Simulation summary

bare monoclinic ZrO2(-111), ordered monolayer of the phosphonic acid C7H9O3P (R-PO(OH)2 → RPO3H* + H*, R = benzyl, H* on a surface anion), 4.51 molecules per nm², 2 per cell; rev-vdW-DF2 (remark: this kind of calculation missed its lab check; such tilts were far too large; a proton has passed between the heads, so the equation gives their average form); mean tilt of the tails from the surface normal: 22 degrees
bare (110)-oriented tantalum surface, ordered monolayer of the phosphonic acid C11H23O3P (R-PO(OH)2 → RPO3H* + ½ H2, R = undec-10-enyl), molecules packed at 3.72 per nm², 2 to a cell; rev-vdW-DF2 (remark: this kind of calculation missed its lab check; such tilts were far too large); mean tilt of the tails from the surface normal: 48.5 degrees